Simulation summary

When cubic Ba4 Ga1 Nb3 O12 [Im-3m] is calculated with DFT (r2SCAN), the mean Bader charge (Ba) is 1.58 e, the mean Bader charge (Ga) is 1.99 e, the mean Bader charge (Nb) is 2.58 e and the mean Bader charge (O) is -1.34 e.
When K5Hf2F13 [C2/m] is calculated with DFT (r2SCAN), the mean Bader charge (K) is 0.90 e, the mean Bader charge (Hf) is 2.91 e and the mean Bader charge (F) is -0.80 e.
When MgHgSe2 [R3m] is calculated with r2SCAN+rVV10, the mean Bader charge (Mg) is 1.65 e, the mean Bader charge (Hg) is 0.43 e and the mean Bader charge (Se) is -1.04 e.
When cubic Ag1 In1 La1 Y1 [F-43m] is calculated with DFT (r2SCAN), the mean Bader charge (La) is 1.30 e, the mean Bader charge (Y) is 1.54 e, the mean Bader charge (Ag) is -1.19 e and the mean Bader charge (In) is -1.65 e.
We ran r2SCAN+U+rVV10 on tetragonal I4 K1 Li1 Mn1 [I-4] and found that its mean Bader charge (K) is 0.84 e, its mean Bader charge (Li) is 0.89 e, its mean Bader charge (Mn) is 1.18 e and its mean Bader charge (I) is -0.73 e.
When orthorhombic Br6 Li1 Sn2 [Pnnm] is calculated with r2SCAN+rVV10, the mean Bader charge (Li) is 0.91 e, the mean Bader charge (Sn) is 1.32 e and the mean Bader charge (Br) is -0.59 e.
When orthorhombic Cs2 Se3 Ti1 [Cmcm] is calculated with r2SCAN+rVV10, the mean Bader charge (Cs) is 0.79 e, the mean Bader charge (Ti) is 1.71 e and the mean Bader charge (Se) is -1.10 e.
When monoclinic Ag3 Cl5 Rb2 [C2/m] is calculated with r2SCAN+rVV10, the mean Bader charge (Rb) is 0.86 e, the mean Bader charge (Ag) is 0.55 e and the mean Bader charge (Cl) is -0.68 e.
We ran DFT (r2SCAN) on MgRh3Al2 [P4/mmm] and found that its mean Bader charge (Mg) is 1.59 e, its mean Bader charge (Rh) is -1.91 e and its mean Bader charge (Al) is 2.06 e.
When hexagonal Al2 Au3 Zr1 [P63/mmc] is calculated with DFT (r2SCAN), the mean Bader charge (Zr) is 1.70 e, the mean Bader charge (Au) is -1.70 e and the mean Bader charge (Al) is 1.70 e.
When orthorhombic La2 Pt1 [Cmc21] is calculated with DFT (r2SCAN), the mean Bader charge (La) is 1.04 e and the mean Bader charge (Pt) is -2.09 e.
When orthorhombic Pd3 Rh2 V3 [Immm] is calculated with DFT (r2SCAN), the mean Bader charge (V) is 1.12 e, the mean Bader charge (Rh) is -0.53 e and the mean Bader charge (Pd) is -0.77 e.
When NiPd4ZnGa2 [P4/mmm] is calculated with DFT (r2SCAN), the mean Bader charge (Ni) is 0.16 e, the mean Bader charge (Pd) is -0.47 e, the mean Bader charge (Zn) is 0.52 e and the mean Bader charge (Ga) is 0.60 e.
We ran DFT (r2SCAN) on rhombohedral O12 P3 Sb2 [R-3] and found that its mean Bader charge (Sb) is 2.98 e, its mean Bader charge (P) is 3.90 e and its mean Bader charge (O) is -1.47 e.
When tetragonal Al1 H5 Rb2 [P4/mmm] is calculated with DFT (r2SCAN), the mean Bader charge (Rb) is 0.81 e, the mean Bader charge (Al) is 2.32 e and the mean Bader charge (H) is -0.79 e.
We ran r2SCAN+rVV10 on triclinic C7H15NO10Zn [P-1] and found that its mean Bader charge (N) is -1.34 e, its mean Bader charge (H) is 0.53 e, its mean Bader charge (Zn) is 1.42 e, its mean Bader charge (C) is 0.66 e and its mean Bader charge (O) is -1.27 e.
We ran DFT (r2SCAN) on cubic Ho1 In3 [Pm-3m] and found that its mean Bader charge (Ho) is 1.35 e and its mean Bader charge (In) is -0.45 e.
We ran DFT (r2SCAN) on orthorhombic B3 Rh1 W3 [Cmcm] and found that its mean Bader charge (W) is 0.90 e, its mean Bader charge (Rh) is -0.68 e and its mean Bader charge (B) is -0.67 e.
We ran r2SCAN+rVV10 on trigonal Hg1 O8 Tc2 Y1 [P-3m1] and found that its mean Bader charge (Y) is 2.32 e, its mean Bader charge (Hg) is 0.15 e, its mean Bader charge (Tc) is 2.54 e and its mean Bader charge (O) is -0.94 e.
We ran DFT (r2SCAN) on tetragonal Fe1 Ir1 Mn2 [I-4m2] and found that its mean Bader charge (Mn) is 0.58 e, its mean Bader charge (Fe) is 0.32 e and its mean Bader charge (Ir) is -1.48 e.
When rhombohedral Co2 Pt1 Sc4 Zn1 [R-3m] is calculated with DFT (r2SCAN), the mean Bader charge (Sc) is 1.51 e, the mean Bader charge (Co) is -1.22 e, the mean Bader charge (Pt) is -2.30 e and the mean Bader charge (Zn) is -1.31 e.
When Tl2InPaS4 [P2/m] is calculated with r2SCAN+rVV10, the mean Bader charge (Tl) is 0.61 e, the mean Bader charge (In) is 0.73 e, the mean Bader charge (Pa) is 2.26 e and the mean Bader charge (S) is -1.05 e.
When tetragonal Mn1 Pd5 Zn4 [P4/mmm] is calculated with DFT (r2SCAN), the mean Bader charge (Mn) is 0.80 e, the mean Bader charge (Pd) is -0.53 e and the mean Bader charge (Zn) is 0.46 e.
We ran DFT (r2SCAN) on monoclinic Ag3 In2 Zn1 [C2/c] and found that its mean Bader charge (Ag) is -0.24 e, its mean Bader charge (Zn) is 0.16 e and its mean Bader charge (In) is 0.29 e.